Calculated properties

Formula	Symmetry	Case	Functional	Calculated Eg^dir [eV]
iridarsenite (IrAs₂)	P2₁/c, #14	-	HSEsol	1.536
CH₃Cl	Cmc2₁, #36	at p = 1.5 GPa	HSE06+D3	7.410
Ga5C3N	P63mc	-	GGA-PBEsol	0.317
C1 N2 Na2	C2/m, #12	-	HSE06 hybrid DFT	4.711
InGa3P2Sb2	P-4m2	-	HSE06 hybrid DFT	0.714
Hf1 O8 Si1 Sn2	I4̄m2, #119	-	HSE06 hybrid DFT	4.208
LiAlC	F-43m	-	GGA-PBEsol	3.355
Ge2 Se1 Sn4 Te5	P3m1, #156	-	HSE06 hybrid DFT	0.373